Computed values

NbMo4 (R-3m) by HISS → average DOS within approximately ±0.2 eV of the Fermi level 0.368 states/eV per atom
Al₃W₂Mo (P2/m) by PBEsol → lowest ω_opt(Γ) (< 0 if imaginary) 58.98 cm-1